Compound & Symmetry & Case & Theory & Remark & Result \\
\hline
IrAl & Pm-3m & N migration by the interstitial mechanism, at the highest saddle for diffusion in three dimensions, N next to 2 Al and 3 Ir & r²SCAN & the real crystal is probably full of vacancies, unlike this ideal one; rough, from a coarse k-mesh & relaxation volume 11.9 Å³ \\
rock salt tantalum carbide & Fm$\bar{3}$m & vanadium substituting for Ta & r²SCAN & not checked against measurements & relaxation volume -2.6 Å³; local moment on the solute 1.3 μB; change in the total moment from the defect 1.3 μB; slope of the formation energy with tensile biaxial strain in the (001) plane 89 meV/%; slope of the formation energy with tensile strain under uniaxial stress along [100] 38 meV/% \\
4H-silicon carbide & - & O interstitial defect (O$_\text{i}$), ground-state structure at each charge state q & HSE06 & not checked against measurements & relaxation volume (charge +1, Fermi level at the valence band top) 9.9 Å³; relaxation volume (charge +1, Fermi level at the conduction band bottom) 10.3 Å³; slope of the formation energy with tensile biaxial strain in the (001) plane (charge +1, Fermi level at the valence band top) -290 meV/%; slope of the formation energy with tensile strain under uniaxial stress along [100] (charge +1, Fermi level at the valence band top, minimum over orientations) -172 meV/%; slope of the formation energy with tensile strain under uniaxial stress along [100] (charge +1, Fermi level at the valence band top, maximum over orientations) -1 meV/% \\
gallium nitride & - & vacancy–Hf defect pair (VGa–HfGa), minimum-energy geometry along the jump path & HSE06 & a rival form or path lies close; not checked against measurements & relaxation volume (charge -2, Fermi level at the valence band top) 8.5 Å³; relaxation volume (charge -2, Fermi level at the conduction band bottom) -3.7 Å³ \\
zinc-blende AlAs & F-43m & interstitial H, in its lowest form at each charge & HSE06 & not checked against measurements & relaxation volume (charge -1, Fermi level at the valence band top) 0.2 Å³; relaxation volume (charge -1, Fermi level at the conduction band bottom) 3.5 Å³; slope of the formation energy with tensile biaxial strain in the (001) plane (charge -1, Fermi level at the valence band top, minimum over orientations) -7 meV/%; slope of the formation energy with tensile biaxial strain in the (001) plane (charge -1, Fermi level at the valence band top, maximum over orientations) 12 meV/%; slope of the formation energy with tensile strain under uniaxial stress along [110] (charge -1, Fermi level at the valence band top, minimum over orientations) -14 meV/%; slope of the formation energy with tensile strain under uniaxial stress along [110] (charge -1, Fermi level at the valence band top, maximum over orientations) 25 meV/% \\
bixbyite In2O3 & Ia-3 & Tc on In's site, in its lowest form at each charge & HSE06 & an unsure charge correction; not checked against measurements & relaxation volume (charge +3, Fermi level at the valence band top) 1.2 Å³; relaxation volume (charge +3, Fermi level at the conduction band bottom) 19.1 Å³ \\
aluminum nitride & - & vacancy–O defect pair (VN–ON), ground-state structure at each charge state q & DD-r²SCAN & not checked against measurements & relaxation volume (charge -1, Fermi level at the valence band top) 1.9 Å³; relaxation volume (charge -1, Fermi level at the conduction band bottom) -5.1 Å³; slope of the formation energy with tensile biaxial strain in the (001) plane (charge -1, Fermi level at the valence band top) 2 meV/%; slope of the formation energy with tensile strain under uniaxial stress along [100] (charge -1, Fermi level at the valence band top, minimum over orientations) -40 meV/%; slope of the formation energy with tensile strain under uniaxial stress along [100] (charge -1, Fermi level at the valence band top, maximum over orientations) 21 meV/% \\
β-Si3N4 & P63/m & S on N's site, in its lowest form at each charge & DD-r²SCAN & not checked against measurements & relaxation volume (charge +1, Fermi level at the valence band top) 11.5 Å³; relaxation volume (charge +1, Fermi level at the conduction band bottom) 13.8 Å³; slope of the formation energy with tensile biaxial strain in the (001) plane (charge +1, Fermi level at the valence band top) -427 meV/%; slope of the formation energy with tensile strain under uniaxial stress along [100] (charge +1, Fermi level at the valence band top) -123 meV/% \\